Computed values

At the PBEsol level, the band of the bend of GeH bonded to Ge and two Si (4 modes per cell) at the reacting site before the step BH3(g) + H* → BH2* + H2(g) (at a surface Ge atom next to Ge) on H-covered Si(001)-2×1 (2.4 nm² cell) shows an intensity-weighted band center in the harmonic approximation of 544 1/cm.